Computed values

Zr₂RuPdSb₂ (zirconium ruthenium palladium antimonide) (space group #122) by r2SCAN -> gap slope with pressure 7.7 meV/GPa, computed gap slope with log volume -1.08 eV, computed least direct gap slope with log volume -1.16 eV, hydrostatic bulk modulus 140 GPa